We ran r2SCAN+rVV10 on monoclinic Bi₃La₆Sb₂Se in C2/m, #12 and found that its density of states at the Fermi level is 0.23 per eV per atom.
When ZrCu3Ga in P21/m is calculated with r2SCAN meta-GGA, the density of states at the Fermi level is 0.48 per eV per atom.
When tetragonal terbium rhodium germanide (TbRh₂Ge₂) in I4/mmm, #139 is calculated with r2SCAN meta-GGA, the density of states at the Fermi level is 0.49 per eV per atom.
We ran r2SCAN meta-GGA on monoclinic scandium silver telluride (Sc₈AgTe₃) in Pm, #6 and found that its density of states at the Fermi level is 0.89 per eV per atom.
When triclinic Ni-Ru-Rh compound Ni₂Ru₂Rh₇ in P1̄, #2 is calculated with r2SCAN meta-GGA, the density of states at the Fermi level is 1.15 per eV per atom.
When tetragonal calcium rhodium gallium germanide (Ca₂Rh₅GaGe₂) in P4/mbm, #127 is calculated with r2SCAN meta-GGA, the density of states at the Fermi level is 0.34 per eV per atom.
When LaNiC2 in Amm2 is calculated with r2SCAN meta-GGA, the density of states at the Fermi level is 0.51 per eV per atom.
We ran r2SCAN meta-GGA on Sr2Ru3B5 in C2 and found that its density of states at the Fermi level is 0.26 per eV per atom.
We ran r2SCAN meta-GGA on rhombohedral Ba-Ca-Pt compound Ba₂CaPt₉ in R3̄m, #166 and found that its density of states at the Fermi level is 0.61 per eV per atom.
We ran r2SCAN meta-GGA on tetragonal scandium carbide (Sc₁₅C₁₉) in P4/mnc, #128 and found that its density of states at the Fermi level is 0.27 per eV per atom.
We ran r2SCAN meta-GGA on tetragonal tungsten chromium boride (WCrB₂) in I4₁md, #109 and found that its density of states at the Fermi level is 0.46 per eV per atom.
When Sc2GaS4 in Fd-3m is calculated with r2SCAN meta-GGA, the density of states at the Fermi level is 0.27 per eV per atom.
When tetragonal Ta-Ni-Ru compound TaNi₂Ru in P4/mmm, #123 is calculated with r2SCAN meta-GGA, the density of states at the Fermi level is 0.64 per eV per atom.
When monoclinic Ag-Au-Zn compound Ag₂Au₈Zn in C2/m, #12 is calculated with r2SCAN meta-GGA, the density of states at the Fermi level is 0.25 per eV per atom.
We ran r2SCAN meta-GGA on orthorhombic Ta-Fe-Ru compound Ta₆Fe₅Ru in Cmmm, #65 and found that its density of states at the Fermi level is 0.63 per eV per atom.
We ran r2SCAN meta-GGA on Sc2Zr3Zn3 in Immm and found that its density of states at the Fermi level is 0.71 per eV per atom.
We ran r2SCAN meta-GGA on rhombohedral scandium rhodium silicide (Sc₂Rh₃Si) in R3̄m, #166 and found that its density of states at the Fermi level is 0.61 per eV per atom.
We ran r2SCAN meta-GGA on monoclinic silver palladium sulfide (AgPdS₄) in P2/c, #13 and found that its density of states at the Fermi level is 0.63 per eV per atom.
We ran r2SCAN meta-GGA on Sm2Al3Ge4 in Cmce and found that its density of states at the Fermi level is 0.23 per eV per atom.
We ran r2SCAN meta-GGA on LaNi2Al2 in Fddd and found that its density of states at the Fermi level is 0.63 per eV per atom.
When CaLaPt in Amm2 is calculated with r2SCAN meta-GGA, the density of states at the Fermi level is 0.76 per eV per atom.
We ran r2SCAN meta-GGA on orthorhombic Y-Ir-Pd compound Y₃IrPd₂ in Cmmm, #65 and found that its density of states at the Fermi level is 0.51 per eV per atom.
When orthorhombic palladium gold arsenide (Pd₅AuAs₂) in Immm, #71 is calculated with r2SCAN meta-GGA, the density of states at the Fermi level is 0.41 per eV per atom.
When monoclinic Pd-Pt-Cu compound Pd₈Pt₂Cu in C2/m, #12 is calculated with r2SCAN meta-GGA, the density of states at the Fermi level is 1.40 per eV per atom.